Simulation summary

Within PET-OMat-S (machine-learned potential), Al3PdMg3Ge2 (P-62m) (remark: without LO-TO splitting) is found to have a highest-frequency Γ mode without LO–TO splitting of 315 1/cm.
Cu4MgCaSi2Se6Te2 (Cm) was studied in LC-ωPBE, where its computed bandgap equals 6.54 eV.
Within DFT-HSE06, a gold dopant on a palladium site in PdSrF5 (C2/c) (25% Au-doped) (remark: doubtful) is found to have a computed largest energy gap near the Fermi level of 1.071 eV.
Within DFT-r2SCAN, Mn6Co6WGe5 (Cm) (close pair) is found to have an electronic DOS in a window of about ±0.4 eV centered on the Fermi energy of 0.687 states/eV per atom, a degree of spin polarisation around EF of -22.33 %, a cell spin magnetic moment of 41.94 μ_B and a largest local magnetic moment (spin contribution) of 3.282 μ_B.
W2SnS5Te (Cm) was studied in MS-PBEl, where its computed minimum vertical band gap equals 0.774 eV.
CuRhYLa(110) surface (F-43m) (7.4 Å thin film) was studied in DFT-PBEsol (remark: doubtful), where its electronic DOS in a window of about ±0.2 eV centered on the Fermi energy equals 0.841 states/eV per atom.
Within DFT-r2SCAN, a neutral cadmium-site vacancy (site 1 of 6) in Cd6STe5 (P3m1) (36-atom host supercell) is found to have an average outward displacement of the defect's nearest neighbors of 0.159 Å and a maximum host-atom displacement of 0.351 Å.
Within DFT-HSE06, P substituting for O (site 3 of 4) in hexagonal YGaO3 (P63cm) (1 in 18) is found to have a computed largest energy gap near the Fermi level of 1.529 eV, a computed E_LUMO − E_HOMO of 1.529 eV, a cell spin magnetic moment of 1 μ_B and a largest local magnetic moment (spin contribution) of 0.302 μ_B.